Simulation summary

compound  symmetry  case  functional  calculated lowest direct bandgap [eV]
InAl₅As₃Bi₃  P3m1, #156  cell parameters taken from InAl₅As₃Sb₃  r2SCAN+D3(BJ)  0.167
GeSi₂  I4̄m2, #119  ε_[001] = +1.2%, uniaxial  GFN1-xTB (tight binding)  0.595